Relaxed structures from a DFT study of interstitial H near the interface of amorphous La2O3 on amorphous SiO2

They can include metastable forms and reference structures, such as a clean host or a free molecule. Learned potentials proposed many of the starting structures, and made any amorphous part.

A periodic cell (HLa36O124Si35, charge +1), relaxed in r2SCAN:
196
Lattice="11 0 0 0 11 0 0 0 26.0342" pbc="T T T"
O 4.538 5.797 0.016
La 4.909 10.463 0.034
Si 1.361 3.896 0.062
O 5.726 8.109 0.276
O 0.925 8.21 0.324
La 1.343 0.859 0.462
O 7.412 10.848 0.573
O 9.97 0.46 0.808
La 8.721 2.992 0.764
O 2.737 3.357 0.816
O 0.119 3.305 0.923
La 10.326 6.447 0.866
O 3.025 10.419 1.082
La 2.803 7.087 1.362
O 6.057 3.307 1.54
O 8.785 4.994 2.174
O 5.389 10.603 2.432
La 7.252 9.025 2.473
O 0.908 6.128 2.566
O 9.521 8.341 2.579
La 6.457 5.376 2.748
O 1.295 0.902 2.93
O 8.573 2.051 2.868
O 4.105 5.79 2.93
La 10.053 0.054 3.27
La 2.727 3.902 3.268
La 6.309 1.609 3.389
O 2.68 8.313 3.396
La 3.165 10.603 3.456
O 6.389 7.533 4.039
O 3.957 2.22 4.148
La 9.632 3.929 4.193
La 0.198 7.599 4.191
O 7.928 10.27 4.404
O 6.904 4.095 4.519
O 1.001 3.721 4.807
O 0.295 9.87 4.932
O 10.171 1.684 5.029
La 4.003 7.181 4.968
La 1.348 1.553 5.632
O 3.568 4.972 5.616
O 6.319 1.471 5.723
O 10.009 5.788 5.655
O 3.036 10.643 5.982
O 1.786 7.384 6.105
La 7.411 8.517 6.079
La 5.313 3.499 6.169
La 8.447 0.976 6.375
La 1.41 5.144 6.726
O 5.269 8.156 6.894
La 1.281 9.478 7.046
O 1.593 2.757 7.644
O 8.737 3.056 7.577
O 7.385 10.316 7.663
La 4.817 10.534 7.732
O 10.56 0.239 7.826
La 8.809 5.573 7.802
O 8.852 7.904 7.842
O 6.232 4.912 8.079
O 5.02 1.985 8.32
O 10.919 5.137 8.621
O 2.734 9.992 8.702
O 2.891 5.382 8.854
La 10.603 2.62 9.034
La 4.87 6.757 9.024
La 9.243 9.833 9.153
La 7.035 2.913 9.268
La 3.216 3.053 9.309
O 5.12 9.068 9.809
O 8.877 1.341 10.078
O 8.503 4.566 10.134
La 1.13 5.979 10.457
O 0.313 8.505 10.583
O 1.208 3.46 10.699
La 2.693 9.514 10.864
O 2.949 1.148 10.997
O 6.106 6.583 11.149
O 3.155 7.185 11.121
H 3.84 0.899 11.297
O 8.519 9.791 11.423
O 6.501 2.38 11.595
O 4.156 3.808 11.557
La 6.353 8.868 11.687
La 8.035 5.349 12.139
La 8.526 1.141 12.266
Si 5.382 3.174 12.44
O 4.818 10.596 12.396
La 1.995 2.666 12.654
O 10.614 6.216 12.654
La 10.282 8.728 12.686
La 4.28 6.095 12.808
O 0.087 1.447 13.047
O 1.554 9.689 13.102
O 8.866 3.353 13.248
O 6.007 4.437 13.22
O 1.913 5.057 13.156
O 4.59 2.091 13.421
O 8.173 7.611 13.361
Si 4.746 0.476 13.729
Si 0.55 5.616 13.836
O 5.668 7.746 13.893
O 9.543 10.676 14.016
O 3.358 0.185 14.516
Si 10.636 0.768 14.468
Si 2.071 10.183 14.538
O 6.13 0.311 14.594
Si 7.124 7.752 14.601
Si 9.469 3.473 14.733
O 10.789 4.453 14.688
O 0.951 6.833 14.889
O 0.897 0.078 15.256
O 9.956 2.022 15.302
O 3.52 6.318 15.407
O 2.54 8.868 15.378
O 7.372 9.136 15.423
O 8.301 4.093 15.689
O 7.404 6.566 15.677
Si 2.233 7.337 15.746
Si 6.719 10.519 15.904
O 5.652 4.731 16.18
Si 7.247 5.124 16.365
Si 4.241 5.386 16.598
O 7.822 0.411 16.683
O 3.116 4.274 16.948
O 5.461 10.26 16.887
O 2.083 7.287 17.357
O 0.966 2.884 17.736
O 4.484 6.39 17.843
Si 8.283 1.156 18.039
O 7.608 5.167 17.956
O 9.892 1.333 18.134
O 7.566 2.601 18.178
Si 2.377 3.527 18.184
Si 3.339 7.412 18.399
Si 5.184 9.878 18.428
O 3.912 8.9 18.482
O 3.401 2.373 18.65
Si 10.754 2.552 18.769
O 9.761 3.832 18.925
Si 8.139 3.949 18.887
O 6.519 9.158 19.045
O 4.824 0.217 19.262
O 7.838 0.353 19.358
O 1.964 4.552 19.378
Si 3.759 1.295 19.799
O 2.887 6.941 19.848
Si 7.593 9.914 20.008
O 0.38 2.18 20.225
O 9.039 9.211 20.237
O 2.423 0.52 20.279
O 7.602 4.076 20.407
Si 2.516 5.532 20.537
O 4.402 2.148 21.024
Si 1.098 1.004 21.091
O 3.85 4.808 21.085
O 0.336 8.215 21.199
O 0.027 10.81 21.18
Si 10.251 9.408 21.322
O 6.816 10.119 21.404
O 1.496 5.937 21.739
Si 4.393 3.521 21.874
Si 7.445 3.829 21.989
Si 1.341 7.49 22.248
O 2.868 8.098 22.25
O 5.871 3.853 22.398
O 1.634 1.537 22.526
O 8.023 2.382 22.475
O 8.134 5.026 22.811
O 9.543 9.387 22.764
Si 6.304 10.095 22.901
O 4.751 9.7 23.124
O 3.488 3.332 23.209
Si 3.873 8.369 23.466
O 6.386 0.563 23.577
Si 2.449 2.178 23.775
O 4.916 7.196 23.832
O 0.818 7.776 23.751
O 7.168 9.039 23.768
Si 7.571 1.66 23.868
Si 8.749 8.706 23.966
O 8.981 7.129 24.077
Si 8.302 5.663 24.286
O 8.814 0.857 24.55
O 1.346 2.962 24.694
O 0.966 10.354 24.734
O 3.37 1.317 24.792
O 3.036 8.663 24.84
O 7.006 2.712 24.926
Si 1.329 8.835 24.937
O 6.857 5.924 25.024
O 9.221 4.867 25.299
Si 5.531 6.836 25.319
O 9.194 9.323 25.391
La 4.875 3.526 25.664
O 1.372 5.473 25.909
Si 8.845 10.851 25.871

A periodic cell (HLa36O124Si35, charge -1), relaxed in r2SCAN:
196
Lattice="11 0 0 0 11 0 0 0 26.0342" pbc="T T T"
Si 1.394 3.913 0.086
O 5.613 8.17 0.184
O 0.924 8.276 0.243
La 1.269 0.835 0.432
O 7.363 10.83 0.441
O 9.902 0.454 0.822
La 8.754 3.062 0.845
O 0.149 3.259 0.893
O 2.759 3.378 0.863
La 10.377 6.545 0.938
O 2.978 10.383 0.973
La 2.878 7.343 1.365
O 6.191 3.438 1.526
O 5.362 10.852 2.224
O 8.912 5 2.342
La 7.113 9.111 2.414
O 9.383 8.311 2.489
O 1.039 6.383 2.585
O 1.168 0.693 2.817
La 6.519 5.489 2.816
O 8.615 2.108 2.932
O 4.154 5.887 2.879
La 2.63 4.246 3.301
O 3.127 8.521 3.32
La 3.231 10.781 3.339
La 9.999 10.975 3.303
La 6.38 1.662 3.424
O 6.387 7.59 4.054
O 7.723 10.522 4.064
O 3.671 2.33 4.228
La 9.415 3.894 4.421
La 10.803 7.391 4.368
O 6.81 4.107 4.493
O 0.796 4.151 4.833
O 10.343 1.645 4.991
La 4.044 7.311 5.013
O 10.195 9.417 5.331
La 1.544 1.836 5.52
O 3.587 5.061 5.589
O 9.253 6.118 5.632
O 6.453 1.586 5.702
O 2.463 10.71 5.651
O 1.626 7.449 6.009
La 7.65 8.33 6.065
La 5.29 3.491 6.243
La 8.604 0.854 6.318
La 1.562 5.242 6.896
O 5.366 8.098 6.913
La 1.114 9.575 7.046
O 7.489 10.216 7.445
O 8.797 2.959 7.534
O 1.648 2.819 7.618
O 10.489 0.224 7.931
La 8.68 5.512 8.003
La 5.096 10.357 8.028
O 6.236 4.741 8.122
O 5.013 1.899 8.262
O 8.473 7.771 8.261
O 10.927 5.224 8.592
O 2.786 9.933 8.569
O 2.953 5.333 8.855
La 10.644 2.608 9.055
La 4.915 6.637 9.068
La 7.071 2.62 9.27
La 9.093 9.858 9.276
La 3.215 2.836 9.385
O 5.033 8.903 9.833
H 6.718 10.961 9.913
O 9.035 1.341 10.195
O 8.518 4.393 10.158
La 1.149 5.966 10.505
O 0.282 8.575 10.626
O 1.156 3.578 10.696
La 2.653 9.666 10.82
O 2.59 1.128 10.883
O 6.122 6.533 11.173
O 3.113 7.168 11.165
O 4.162 3.776 11.525
O 6.576 2.475 11.62
O 8.586 9.761 11.585
La 6.366 8.886 11.656
La 7.995 5.255 12.124
La 8.522 1.095 12.329
Si 5.374 3.167 12.435
O 4.748 10.445 12.433
La 1.986 2.509 12.545
O 10.644 6.172 12.659
La 10.32 8.7 12.734
La 4.249 6.096 12.799
O 0.015 1.438 13.113
O 1.564 9.727 13.133
O 1.935 4.983 13.214
O 8.848 3.334 13.326
O 5.944 4.421 13.276
O 4.606 2.023 13.356
O 8.19 7.533 13.387
Si 4.731 0.42 13.687
Si 0.572 5.569 13.845
O 5.673 7.743 13.898
O 9.537 10.655 14.152
O 6.143 0.278 14.541
Si 10.624 0.766 14.544
O 3.381 0.19 14.563
Si 7.127 7.729 14.593
Si 2.082 10.205 14.566
Si 9.477 3.474 14.789
O 10.768 4.482 14.758
O 0.971 6.827 14.877
O 0.922 0.102 15.308
O 9.971 2.036 15.393
O 3.54 6.332 15.415
O 2.537 8.879 15.408
O 7.382 9.116 15.429
O 7.377 6.573 15.719
Si 2.239 7.339 15.734
O 8.307 4.09 15.757
Si 6.731 10.512 15.859
O 5.659 4.708 16.22
Si 7.247 5.13 16.392
Si 4.25 5.389 16.59
O 7.807 0.438 16.652
O 3.117 4.284 16.942
O 5.474 10.273 16.862
O 2.085 7.277 17.352
O 0.986 2.858 17.73
O 4.495 6.389 17.842
Si 8.278 1.177 18.004
O 7.609 5.195 17.99
O 9.888 1.329 18.142
O 7.577 2.626 18.183
Si 2.387 3.527 18.168
Si 3.347 7.414 18.377
Si 5.19 9.884 18.394
O 3.919 8.903 18.46
O 3.423 2.389 18.648
Si 10.763 2.548 18.752
O 9.789 3.843 18.892
Si 8.167 3.97 18.887
O 6.52 9.159 19.023
O 4.825 0.216 19.244
O 7.811 0.373 19.314
O 1.959 4.552 19.361
Si 3.781 1.306 19.791
O 2.898 6.941 19.828
Si 7.599 9.933 19.964
O 0.38 2.188 20.218
O 9.059 9.25 20.168
O 2.44 0.545 20.28
O 7.677 4.103 20.421
Si 2.524 5.533 20.511
O 4.44 2.154 21.012
Si 1.113 1.027 21.092
O 3.854 4.803 21.055
O 0.321 8.218 21.127
O 0.056 10.819 21.173
Si 10.255 9.426 21.274
O 6.851 10.145 21.369
O 1.501 5.951 21.706
Si 4.423 3.534 21.858
Si 7.482 3.846 21.997
Si 1.336 7.514 22.183
O 2.847 8.156 22.157
O 5.9 3.896 22.353
O 1.647 1.586 22.515
O 8.034 2.389 22.466
O 9.522 9.392 22.699
O 8.173 5.008 22.859
Si 6.314 10.13 22.857
O 4.751 9.744 23.017
O 3.53 3.35 23.193
Si 3.858 8.426 23.37
O 6.392 0.593 23.54
O 4.888 7.242 23.729
O 0.808 7.802 23.678
O 7.16 9.066 23.729
Si 2.477 2.216 23.77
Si 7.582 1.683 23.871
Si 8.743 8.727 23.922
O 8.963 7.153 24.017
Si 8.279 5.709 24.315
O 8.838 0.87 24.508
O 0.923 10.393 24.625
O 1.397 3.017 24.687
O 3.014 8.734 24.727
O 3.383 1.328 24.766
Si 1.313 8.884 24.85
O 7.015 2.731 24.926
O 6.803 5.989 24.973
Si 5.459 6.887 25.239
O 9.215 9.346 25.33
O 9.161 4.973 25.402
La 4.899 3.593 25.757
Si 8.825 10.861 25.828
O 4.45 5.854 25.945
O 1.359 5.488 25.966
La 4.872 10.566 25.958

A periodic cell (HLa36O124Si35, charge -1), relaxed in r2SCAN:
196
Lattice="11 0 0 0 11 0 0 0 26.0342" pbc="T T T"
Si 1.365 3.892 0.048
La 4.926 10.423 0.089
O 5.709 8.071 0.245
O 0.954 8.2 0.338
La 1.355 0.866 0.462
O 7.421 10.816 0.57
O 9.985 0.423 0.792
La 8.721 2.983 0.777
O 2.73 3.346 0.812
O 0.116 3.286 0.88
La 10.33 6.439 0.901
O 3.029 10.437 1.079
La 2.826 7.016 1.376
O 6.109 3.267 1.528
O 8.803 4.96 2.178
O 5.398 10.542 2.442
O 9.536 8.249 2.536
La 7.278 8.977 2.506
O 0.925 6.08 2.57
O 8.61 2.028 2.844
La 6.489 5.32 2.799
O 1.308 0.927 2.882
O 4.127 5.709 2.894
La 10.092 0.037 3.271
La 2.741 3.809 3.325
La 6.352 1.535 3.438
O 2.754 8.267 3.37
La 3.131 10.6 3.491
O 6.418 7.473 4.036
O 4.045 2.141 4.065
La 9.644 3.894 4.232
La 0.22 7.546 4.208
O 7.962 10.24 4.366
O 6.982 4.059 4.548
O 0.398 9.823 4.843
O 1.02 3.645 4.872
O 10.171 1.631 5.011
La 4.038 7.126 4.959
O 3.608 4.894 5.575
O 10.007 5.792 5.605
O 6.379 1.446 5.745
La 1.282 1.498 5.807
O 3.045 10.658 5.957
O 1.836 7.323 6.064
La 7.425 8.498 6.132
La 5.366 3.474 6.234
La 8.521 0.944 6.445
La 1.461 5.102 6.777
O 5.274 8.133 6.855
La 1.35 9.415 7.042
O 8.774 3.029 7.555
O 10.611 0.059 7.655
O 1.52 2.763 7.732
O 7.4 10.287 7.651
La 8.772 5.528 7.801
La 4.875 10.525 7.778
O 8.808 7.858 7.892
O 6.291 4.849 8.066
O 4.995 1.998 8.274
O 10.932 5.243 8.589
O 2.76 10.045 8.662
O 2.916 5.37 8.823
La 4.853 6.73 9.067
La 10.594 2.833 9.24
La 9.339 9.793 9.206
La 7.051 2.742 9.268
La 3.179 2.933 9.419
O 5.107 9.04 9.737
O 9.027 1.315 10.072
O 8.623 4.455 10.069
La 1.163 6.094 10.445
O 0.253 8.621 10.539
H 6.614 0.351 10.789
O 1.163 3.714 10.767
O 2.591 1.239 10.94
La 2.692 9.787 10.889
O 6.109 6.576 11.117
O 3.143 7.276 11.093
O 8.612 9.714 11.453
O 6.66 2.881 11.592
O 4.125 3.876 11.565
La 6.342 8.987 11.6
La 7.945 5.263 12.057
La 8.408 1.095 12.202
Si 5.368 3.307 12.453
O 4.61 10.371 12.511
La 2.006 2.613 12.62
O 10.703 6.26 12.632
La 10.28 8.733 12.713
La 4.223 6.207 12.81
O 0.046 1.494 13.065
O 1.523 9.742 13.127
O 4.704 2.026 13.264
O 8.835 3.364 13.26
O 1.967 5.064 13.288
O 5.853 4.543 13.37
O 8.202 7.513 13.38
Si 4.678 0.44 13.684
Si 0.575 5.648 13.854
O 5.678 7.79 13.872
O 9.463 10.741 14.029
O 3.272 0.34 14.521
Si 10.569 0.826 14.463
O 6.06 0.261 14.567
Si 7.128 7.739 14.569
Si 2.023 10.271 14.551
Si 9.441 3.522 14.729
O 10.724 4.549 14.715
O 0.951 6.899 14.908
O 0.817 0.111 15.276
O 9.935 2.085 15.336
O 3.529 6.419 15.448
O 2.531 8.966 15.405
O 7.407 9.135 15.384
O 8.258 4.123 15.696
O 7.333 6.606 15.728
Si 2.224 7.426 15.753
Si 6.7 10.488 15.855
O 5.617 4.745 16.253
Si 7.214 5.15 16.376
Si 4.217 5.445 16.612
O 7.769 0.415 16.655
O 5.462 10.187 16.867
O 3.068 4.348 16.951
O 2.062 7.372 17.371
O 0.967 2.88 17.729
O 4.451 6.424 17.885
Si 8.268 1.157 17.993
O 7.602 5.179 17.972
O 9.88 1.324 18.101
O 7.56 2.603 18.154
Si 2.365 3.553 18.17
Si 3.307 7.451 18.421
Si 5.189 9.879 18.42
O 3.414 2.408 18.611
O 3.903 8.928 18.554
Si 10.745 2.536 18.74
O 9.76 3.821 18.904
Si 8.138 3.944 18.868
O 6.516 9.165 19.065
O 4.847 0.256 19.209
O 7.845 0.36 19.327
O 1.945 4.537 19.4
Si 3.779 1.327 19.754
O 2.823 6.952 19.853
Si 7.6 9.935 20.002
O 2.445 0.549 20.239
O 0.36 2.155 20.203
O 9.044 9.224 20.231
O 7.618 4.046 20.396
Si 2.501 5.534 20.543
O 4.42 2.176 20.982
Si 1.117 1.001 21.065
O 3.857 4.833 21.071
O 0.308 8.181 21.213
O 0.076 10.78 21.158
Si 10.257 9.405 21.319
O 6.839 10.17 21.401
O 1.491 5.92 21.761
Si 4.405 3.539 21.852
Si 7.459 3.802 21.978
O 2.846 8.102 22.24
Si 1.328 7.476 22.264
O 5.884 3.863 22.371
O 1.649 1.539 22.498
O 8.013 2.343 22.457
O 8.173 4.982 22.797
O 9.541 9.42 22.755
Si 6.298 10.103 22.89
O 4.745 9.694 23.062
O 3.497 3.334 23.176
Si 3.868 8.375 23.445
O 6.368 0.559 23.59
O 7.164 9.038 23.741
Si 2.462 2.182 23.756
O 4.912 7.198 23.788
O 0.817 7.765 23.766
Si 7.57 1.643 23.868
Si 8.746 8.702 23.939
O 8.977 7.125 23.982
Si 8.315 5.661 24.26
O 8.807 0.826 24.54
O 1.361 2.974 24.664
O 0.967 10.339 24.727
O 3.381 1.321 24.767
O 3.047 8.668 24.823
O 7.021 2.717 24.905
O 6.861 5.93 24.963
Si 1.341 8.827 24.952
O 9.225 4.894 25.298
Si 5.521 6.812 25.274
O 9.189 9.293 25.373
La 4.881 3.479 25.707
O 1.375 5.467 25.893
Si 8.851 10.824 25.869
O 4.526 5.756 25.972

A periodic cell (HLa36O124Si35, charge -1), relaxed in r2SCAN:
196
Lattice="11 0 0 0 11 0 0 0 26.0342" pbc="T T T"
Si 1.357 3.881 0.068
La 4.914 10.404 0.122
O 5.716 8.046 0.264
O 0.97 8.171 0.37
La 1.338 0.863 0.48
O 7.415 10.797 0.579
O 9.98 0.395 0.82
La 8.712 2.953 0.781
O 2.723 3.346 0.838
O 0.11 3.281 0.905
La 10.327 6.415 0.918
O 3.025 10.479 1.112
La 2.83 6.92 1.382
O 6.145 3.2 1.54
O 8.791 4.94 2.179
O 9.531 8.255 2.539
La 7.273 8.918 2.468
O 5.401 10.491 2.464
O 0.91 6.019 2.589
O 8.648 1.998 2.846
La 6.501 5.229 2.834
O 1.303 0.949 2.894
O 4.136 5.628 2.905
La 10.094 0.007 3.316
O 2.794 8.237 3.331
La 2.731 3.696 3.373
La 6.399 1.438 3.493
La 3.092 10.596 3.519
O 4.114 2.076 4.03
O 6.452 7.41 4.037
La 9.716 3.844 4.204
La 0.245 7.55 4.208
O 7.92 10.245 4.333
O 7.04 3.917 4.562
O 0.476 9.808 4.844
La 4.057 7.099 4.915
O 1.04 3.526 4.957
O 10.109 1.585 5.083
O 3.626 4.849 5.579
O 10.047 5.747 5.58
O 6.273 1.292 5.869
La 1.175 1.368 6.012
O 1.861 7.257 5.953
O 3.123 10.587 6.028
La 7.418 8.558 6.085
La 5.397 3.503 6.234
La 8.497 1.04 6.579
La 1.495 5.062 6.78
O 5.257 8.226 6.815
La 1.507 9.265 7.146
O 10.66 0.03 7.636
O 8.755 3.133 7.588
La 4.988 10.733 7.582
La 8.82 5.636 7.693
O 7.395 10.305 7.688
O 1.392 2.789 7.825
O 8.923 7.952 7.756
O 6.375 4.965 7.923
O 5.048 2.113 8.293
O 10.94 5.334 8.591
H 2.749 10.989 8.617
O 2.992 5.255 8.855
O 2.408 8.108 8.866
La 4.617 6.978 8.972
La 9.361 9.817 9.183
La 7.008 3.074 9.277
La 3.119 2.849 9.449
La 10.541 3.011 9.37
O 4.97 9.325 9.741
O 8.868 1.388 10.009
O 8.621 4.574 10.135
La 1.29 6.334 10.282
O 0.103 8.765 10.584
O 1.184 3.776 10.813
La 2.745 9.806 10.774
O 2.566 1.214 11.051
O 6.166 6.648 11.066
O 3.273 7.364 11.348
O 8.427 9.84 11.424
O 6.49 2.406 11.553
O 4.147 3.812 11.572
La 6.273 8.886 11.628
La 8.037 5.439 12.112
La 8.47 1.147 12.2
Si 5.387 3.193 12.427
O 4.792 10.563 12.433
O 10.753 6.349 12.612
La 1.975 2.651 12.652
La 10.277 8.814 12.699
La 4.248 6.096 12.855
O 10.948 1.492 12.969
O 1.586 9.736 13.069
O 8.811 3.406 13.215
O 6.05 4.462 13.176
O 4.642 2.116 13.44
O 1.985 5.064 13.367
O 8.21 7.616 13.385
Si 4.733 0.5 13.713
Si 0.583 5.694 13.84
O 5.695 7.751 13.897
O 9.464 10.744 14.055
Si 10.572 0.847 14.418
O 3.351 0.251 14.532
Si 2.057 10.258 14.502
O 6.113 0.321 14.603
Si 7.142 7.771 14.598
Si 9.424 3.548 14.689
O 10.674 4.603 14.661
O 0.925 6.907 14.944
O 0.87 0.18 15.174
O 9.96 2.12 15.282
O 2.479 8.974 15.423
O 7.384 9.149 15.435
O 3.517 6.439 15.459
O 8.241 4.101 15.682
O 7.415 6.605 15.709
Si 2.204 7.434 15.772
Si 6.716 10.529 15.889
O 5.62 4.801 16.186
Si 7.226 5.155 16.362
Si 4.22 5.471 16.612
O 7.814 0.416 16.689
O 5.467 10.255 16.893
O 3.098 4.353 16.965
O 2.072 7.375 17.395
O 0.979 2.912 17.746
O 4.472 6.439 17.887
Si 8.293 1.164 18.027
O 7.588 5.171 17.963
O 9.903 1.35 18.114
O 7.567 2.602 18.174
Si 2.386 3.568 18.185
Si 3.326 7.463 18.431
Si 5.199 9.905 18.438
O 3.424 2.413 18.626
O 3.919 8.943 18.55
Si 10.757 2.568 18.759
O 9.76 3.845 18.913
Si 8.135 3.952 18.877
O 6.533 9.185 19.062
O 4.853 0.264 19.253
O 7.877 0.369 19.364
O 1.974 4.558 19.411
Si 3.777 1.337 19.778
O 2.861 6.968 19.872
Si 7.612 9.937 20.02
O 2.438 0.561 20.248
O 0.367 2.185 20.222
O 9.053 9.22 20.251
O 7.614 4.051 20.405
Si 2.524 5.552 20.56
O 4.407 2.189 21.007
Si 1.114 1.018 21.08
O 3.872 4.849 21.102
O 0.328 8.203 21.236
O 0.065 10.803 21.165
Si 10.265 9.417 21.337
O 6.836 10.152 21.413
O 1.499 5.934 21.766
Si 4.407 3.548 21.882
Si 7.465 3.795 21.989
Si 1.338 7.484 22.287
O 2.857 8.104 22.268
O 5.893 3.857 22.39
O 1.65 1.544 22.515
O 8.021 2.334 22.462
O 8.189 4.973 22.801
O 9.554 9.429 22.776
Si 6.309 10.086 22.908
O 4.756 9.684 23.096
O 3.494 3.344 23.202
Si 3.878 8.365 23.475
O 6.386 0.543 23.6
O 7.177 9.012 23.745
Si 2.464 2.183 23.775
O 4.915 7.181 23.809
O 0.829 7.754 23.791
Si 7.581 1.634 23.877
Si 8.761 8.688 23.949
O 9.009 7.113 23.978
Si 8.34 5.652 24.263
O 8.815 0.823 24.565
O 1.355 2.959 24.687
O 3.386 1.321 24.78
O 0.972 10.318 24.758
O 7.023 2.713 24.903
O 3.059 8.656 24.856
O 6.893 5.939 24.969
Si 1.351 8.808 24.988
O 9.242 4.877 25.301
Si 5.54 6.789 25.288
O 9.188 9.276 25.389
La 4.883 3.43 25.745
O 1.367 5.452 25.893
Si 8.85 10.806 25.888
O 4.561 5.715 25.98

A periodic cell (HLa36O124Si35, charge -1), relaxed in r2SCAN:
196
Lattice="11 0 0 0 11 0 0 0 26.0342" pbc="T T T"
Si 1.395 3.91 0.08
O 5.637 8.168 0.185
O 0.913 8.265 0.248
La 1.296 0.834 0.439
O 7.376 10.842 0.452
O 9.925 0.452 0.801
La 8.754 3.059 0.815
O 0.149 3.273 0.897
O 2.76 3.366 0.855
La 10.368 6.527 0.937
O 2.984 10.353 0.99
La 2.855 7.33 1.379
O 6.168 3.417 1.512
O 5.363 10.801 2.236
O 8.877 5.006 2.308
La 7.146 9.087 2.406
O 9.406 8.295 2.492
O 1.02 6.342 2.578
O 1.214 0.724 2.833
La 6.481 5.47 2.795
O 8.63 2.13 2.897
O 4.122 5.883 2.9
La 2.622 4.215 3.297
La 10.03 10.974 3.279
La 6.409 1.634 3.39
O 3.006 8.488 3.367
La 3.242 10.741 3.362
O 6.348 7.582 4.048
O 7.77 10.551 3.983
O 3.692 2.324 4.247
La 9.418 3.912 4.378
La 10.856 7.417 4.373
O 6.808 4.113 4.485
O 0.801 4.142 4.829
O 10.334 1.67 4.96
La 4.013 7.28 5.037
O 10.318 9.465 5.278
La 1.537 1.811 5.494
O 3.58 5.043 5.607
O 9.277 6.123 5.643
O 6.487 1.571 5.666
O 2.486 10.706 5.687
O 1.636 7.426 6.062
La 7.615 8.185 6.079
La 5.278 3.427 6.216
La 8.635 0.819 6.28
La 1.542 5.201 6.904
O 5.361 7.958 7.005
La 1.148 9.571 7.087
O 7.503 10.12 7.258
O 1.628 2.767 7.607
O 8.786 2.899 7.581
O 10.471 0.19 7.94
La 8.687 5.446 8.028
O 6.213 4.669 8.133
La 5.187 10.325 8.089
O 5.018 1.836 8.251
O 8.38 7.69 8.309
O 10.923 5.195 8.616
O 2.87 9.819 8.62
O 2.959 5.241 8.851
La 4.918 6.485 9.031
La 10.64 2.524 9.06
La 7.057 2.552 9.296
La 8.925 9.852 9.261
La 3.196 2.758 9.371
O 6.656 10.492 9.842
H 4.859 8.751 9.884
O 9.003 1.306 10.213
O 8.464 4.36 10.174
La 1.159 5.933 10.524
O 1.147 3.532 10.699
O 0.387 8.453 10.715
O 2.529 1.077 10.876
La 2.562 9.612 10.864
O 6.124 6.575 11.143
O 3.156 7.132 11.13
O 4.187 3.721 11.476
O 6.568 2.359 11.641
La 6.403 8.928 11.623
O 8.653 9.73 11.638
La 8.003 5.253 12.131
La 8.553 1.063 12.367
Si 5.375 3.112 12.414
O 4.718 10.4 12.429
La 1.978 2.486 12.541
O 10.62 6.12 12.675
La 4.28 6.088 12.78
La 10.323 8.653 12.788
O 0.024 1.414 13.151
O 5.953 4.381 13.231
O 1.941 4.976 13.189
O 1.546 9.713 13.181
O 4.581 1.992 13.347
O 8.865 3.325 13.327
O 8.172 7.514 13.389
Si 4.721 0.386 13.676
Si 0.578 5.536 13.845
O 5.656 7.728 13.907
O 9.559 10.624 14.203
O 6.146 0.252 14.516
O 3.393 0.158 14.584
Si 10.636 0.745 14.586
Si 7.109 7.716 14.595
Si 2.084 10.19 14.606
Si 9.489 3.458 14.794
O 10.802 4.44 14.77
O 0.973 6.805 14.868
O 0.939 0.101 15.356
O 9.96 2.019 15.412
O 3.538 6.306 15.408
O 2.533 8.856 15.437
O 7.378 9.102 15.427
O 7.364 6.566 15.725
Si 2.239 7.31 15.737
O 8.318 4.094 15.75
Si 6.725 10.499 15.85
O 5.66 4.685 16.205
Si 7.245 5.118 16.388
O 7.796 0.428 16.647
Si 4.251 5.364 16.582
O 5.465 10.265 16.85
O 3.119 4.258 16.936
O 2.083 7.233 17.354
O 0.976 2.848 17.727
O 4.498 6.362 17.836
Si 8.27 1.163 18
O 7.602 5.181 17.986
O 9.88 1.313 18.146
O 7.571 2.613 18.174
Si 2.38 3.513 18.165
Si 3.35 7.387 18.372
O 3.916 8.88 18.441
Si 5.182 9.867 18.381
O 3.41 2.372 18.651
Si 10.756 2.534 18.751
O 9.78 3.828 18.894
Si 8.158 3.955 18.882
O 6.514 9.145 19.01
O 4.812 0.196 19.234
O 7.8 0.36 19.311
O 1.954 4.546 19.352
Si 3.772 1.286 19.788
O 2.91 6.927 19.83
Si 7.588 9.917 19.957
O 0.38 2.18 20.215
O 9.049 9.236 20.167
O 2.433 0.526 20.282
O 7.659 4.088 20.412
Si 2.518 5.52 20.509
O 4.436 2.132 21.008
Si 1.106 1.014 21.089
O 3.841 4.78 21.056
O 0.317 8.212 21.129
O 0.043 10.811 21.164
Si 10.246 9.417 21.27
O 6.833 10.123 21.361
O 1.494 5.943 21.701
Si 4.416 3.512 21.855
Si 7.472 3.835 21.989
Si 1.33 7.505 22.185
O 2.845 8.137 22.165
O 5.891 3.879 22.352
O 1.639 1.569 22.515
O 8.031 2.381 22.456
O 9.518 9.391 22.698
O 8.161 5.005 22.843
Si 6.305 10.116 22.853
O 4.744 9.726 23.026
O 3.526 3.326 23.193
Si 3.853 8.407 23.382
O 6.387 0.582 23.529
O 4.882 7.223 23.746
O 0.801 7.797 23.68
O 7.155 9.057 23.727
Si 2.469 2.196 23.77
Si 7.577 1.672 23.859
Si 8.738 8.722 23.918
O 8.961 7.148 24.002
Si 8.281 5.702 24.3
O 8.834 0.862 24.497
O 0.928 10.387 24.636
O 1.392 3.003 24.687
O 3.009 8.716 24.737
O 3.373 1.31 24.77
O 7.009 2.721 24.912
Si 1.308 8.874 24.856
O 6.811 5.979 24.973
Si 5.47 6.878 25.252
O 9.207 9.339 25.329
O 9.174 4.961 25.373
La 4.894 3.584 25.736
Si 8.832 10.86 25.823
O 1.376 5.486 25.952
O 4.475 5.849 25.985
La 4.878 10.545 25.971
